DFT results

According to MACE-MPA-0 (machine-learned potential), Cs2Pb2Cl3I2Br (space group Pmmm) (remark: doubtful: the cell and its end members may not have kept one structure) has an energy of mixing from Cs2Pb2Cl3Br3 and Cs2Pb2Cl3I3 in the Pmmm structure of 7.213 meV/atom.
At the LDA level, ordered CsPbCl1.5I0.5Br (space group Pmm2) (remark: doubtful: the cell and its end members may not have kept one structure) shows an energy of mixing from Cs2Pb2Cl3Br3 and Cs2Pb2Cl3I3 in the Pmmm structure of 2.758 meV/atom.